DFT results

compound & method & remark & shortest interfacial H–Ru bond, adsorbate H to surface Ru [Å] \\
\hline
Ru(C2H5)Cp(CO)2 adsorbed on Ru(10-11) & rev-vdW-DF2 & some starts fell apart, so it may be short-lived & 1.99 \\